Simulation summary

N on O's site in amorphous InGaZnO4, at an O site originally bonded to Ga at 1.85 Å, Ga at 1.86 Å, Zn at 2.11 Å
functional: r2SCAN
remark: a learned potential made the glass; not checked against measurements, and a related check on crystals missed; one site in one model
V_O filling energy per ½N2 (charge 0 vacant, -1 occupied, εF at the CBM, negative if energy is released): 0.45 eV
V_O filling energy per ½N2 (charge +2 vacant, -1 occupied, εF at the CBM, negative if energy is released): 0.66 eV